First-principles data

## GaIn5Se4Te2, 2D sheet
HSE06+D3(BJ) results
computed Eg^dir: 1.964 eV